First-principles data

According to rev-vdW-DF2, PbMoCSn (P3m1) has a heat of formation of 0.78 eV atom⁻¹.
According to r2SCAN, MgO₆Sn₂Zn (Pmc2₁, #26) (remark: doubtful: it includes the strain energy of another functional's geometry) has a heat of formation of -2.04 eV atom⁻¹.
At the PBEsol level, GeHf₂O₈Si (Pm, #6) shows a heat of formation of -2.86 eV atom⁻¹.
At the PBE+U level, Ca₂Cr₂O₇Si (P-42₁m, #113) shows a heat of formation of -2.75 eV atom⁻¹.
At the PBEsol level, Co₃PdSi₄ (R3, #146) (remark: doubtful: it includes the strain energy of another functional's geometry) shows a heat of formation of -0.58 eV atom⁻¹.
At the LDA level, an atomically thin sheet of BiS₃Sb shows a heat of formation of -0.35 eV atom⁻¹.
At the PET-OMat-S (machine-learned potential) level, FeNi₂Pt₃ (P2/m, #10) shows a heat of formation of -0.16 eV atom⁻¹.
At the PBE level, Pd2GeSi (Pmma) shows a heat of formation of -0.42 eV atom⁻¹.
According to LDA, NiTe₂Zr₆ (P-62m, #189) has a heat of formation of -0.66 eV atom⁻¹.
At the MS2 level, PbSiGe2 (R3m) shows a heat of formation of 0.28 eV atom⁻¹.
At the PBE level, AsBaNi₂P (P4mm, #99) (ferromagnetic) shows a heat of formation of -0.64 eV atom⁻¹.
At the PBE level, Ba₂Mn₂OSb₂ (P6₃/mmc, #194) (remark: not the ground state; doubtful: it includes the strain energy of another functional's geometry) shows a heat of formation of -0.95 eV atom⁻¹.
At the r2SCAN level, Hf₂NbO₈Zr (R3m, #160) shows a heat of formation of -3.40 eV atom⁻¹.
According to MACE-MPA-0 (machine-learned potential), Hf₂NbS₈Ti (Cmm2, #35) has a heat of formation of -1.22 eV atom⁻¹.
At the PBE+D3(BJ) level, B₄Li₈MgO₁₂Sr (P2/m, #10) (remark: doubtful: it includes the strain energy of another functional's geometry) shows a heat of formation of -2.48 eV atom⁻¹.
At the PBE+D3(BJ) level, CaCdSi2O6 (C2/c) shows a heat of formation of -2.66 eV atom⁻¹.
According to LDA, HfWO4 (I-4m2) (remark: doubtful: it includes the strain energy of another functional's geometry) has a heat of formation of -2.82 eV atom⁻¹.
At the PET-OMat-S (machine-learned potential) level, CuN₂NaV (P-4m2, #115) shows a heat of formation of -0.29 eV atom⁻¹.
According to PBEsol, Mn₂SeTe (P3m1, #156) (remark: not the ground state) has a heat of formation of 0.08 eV atom⁻¹.
According to LDA, Pt₂SSeTe₂ (P3m1, #156) (remark: doubtful: it includes the strain energy of another functional's geometry) has a heat of formation of -0.38 eV atom⁻¹.
At the TPSS level, Cu₅Pt (R-3m, #166) (remark: doubtful: it includes the strain energy of another functional's geometry) shows a heat of formation of 0.46 eV atom⁻¹.
According to SevenNet-l3i5+D3(BJ) (machine-learned potential), an atomically thin sheet of I₂LaTe₂ has a heat of formation of -1.10 eV atom⁻¹.
According to PBEsol, GeNiTi half-Heusler has a heat of formation of -0.74 eV atom⁻¹.
At the PBEsol level, Pd3Ir3GeSi2 (P-6) shows a heat of formation of -0.49 eV atom⁻¹.